First-principles data

crystal, space group, case, theory, remark, result
gas-phase dissociative electron attachment e⁻ + OiPr → iPr + O⁻, -, parent molecule: isopropoxyl radical, PBE0-D3(BJ)//ωB97X-D3(BJ), not checked against measurements, 0 K thermochemical threshold energy 2.52 eV
H2SO4 molecule in water, -, "singlet, protonated at sulfuryl O ×2; ligand, in any protonation state: sulfate", B3LYP-D4/C-PCM with no outer waters, -, harmonic frequency of the highest-energy normal mode 3655 1/cm
(NH2 + H)/Si(100)-(2×1) at one pair per dimer with all NH2 along the same edge of the row, -, "reaction N-H* + Zr(NMe2)4 → N-Zr(NMe2)3* + HNMe2 (first ligand exchange), 1.18 nm² cell", r²SCAN+rVV10, not checked against measurements, "adsorption energy E_ads of the reactant (negative = exothermic) -0.99 eV; overall reaction energy ΔE (isolated reactants → isolated products) -0.56 eV; ΔE_rxn (separated reactants → separated products, best site found) -0.79 eV; relative energy of the adsorbed product state before desorption (separated reactants = 0) -1.27 eV; desorption energy of the gas-phase product 0.71 eV"
β-Si3N4(0001) with 6.0 OH and 6.0 NH per nm², -, "reaction Ru(tmm)(CO)3 → Ru(tmm)(CO)2* + CO (Ru(tmm)(CO)3 = tricarbonyl(trimethylenemethane)ruthenium) at a full inhibitor layer of (dimethylamino)trimethylsilane (bound by SiMe3(NMe2) + H* → SiC3H9* + C2H7N; 2.0 per nm²), less one molecule per cell,, 1.50 nm² cell", r²SCAN+rVV10, not checked against measurements; the slab has a lower form, "ΔE_rxn (separated reactants → adsorbed products) 0.60 eV; overall reaction energy, separated reactants to separated products 0.77 eV"
the reaction BCl* + H* → HCl* + B* on Cu(111), -, -, rev-vdW-DF2, not checked against measurements, "energy change of the surface reaction, each species adsorbed on its own 2.17 eV"
amorphous InGaZnO4 of low density (4.75 g/cm³), -, "O atom (bonded to 1 In, 1 Ga and 1 Zn; 3.13 Å from the defect) at an O vacancy (charge 0; the missing O was bonded to 1 In and 1 Ga; nearest metals In at 1.6 Å, Ga at 1.6 Å, In at 3.2 Å, Zn at 3.6 Å and Ga at 3.8 Å)", HSE06 on r²SCAN geometries, such values missed their lab check; a learned potential made the glass, ¹⁷O C_Q 3.99 MHz
hcp Sr, No. 194, r2SCAN structure, DFT (PBEsol), -, average Fermi velocity 3.77 ×10⁵ m/s
the reaction Rh(cyclo[CCHCHCHCH])(CH2CHCHCH2)* → Rh(CH2CHCHCH2)* + cyclo[CCHCHCHCH]* on Rh(211), -, -, optB88-vdW//rev-vdW-DF2, this method puts whole depositions too far uphill, "energy change of the surface reaction, each species adsorbed on its own -0.08 eV"
bare α-Al2O3(0001), -, "Al atom (bonded to 3 C, and to 3 O of the surface) of intact adsorbed AlMe3, coverage 0.73 per nm²", HSE06 ΔSCF on r²SCAN+rVV10 geometries, "its lab check passed, but had no case like this; its calibration, in a metal, may not carry over; at best metastable, as a reacted form is lower", "E_B(Al 2p3/2) (adsorbate-free surface E_vac = 0, calibrated to one experimental line) 79.82 eV"
polar o-phase of ZrO2 (Pca2₁), -, "(001) film at 0% biaxial strain, uniform polarization reversal with oxygen crossing the cation planes, through Pbcm", r²SCAN+rVV10, -, volume per cation site at the transition state 33.04 Å3; calculated VBM–CBM gap (at the transition state) 4.51 eV
CH3NC(CH3)NCH2 on Ni/Si-terminated NiSi(111), -, -, rev-vdW-DF2, this method missed its lab check on binding energies, harmonic Gibbs free energy of adsorption at 10 Pa and 200 °C -1.67 eV; harmonic Gibbs free energy of adsorption at 10 Pa and 300 °C -1.35 eV; harmonic Gibbs free energy of adsorption at 10 Pa and 400 °C -1.03 eV
substitutional Ti on the Mo site next to Se vacancy in freestanding 2H-MoSe2 monolayer, -, -, rev-vdW-DF2, -, q at E_F = E_VBM + E_g/2 -1 e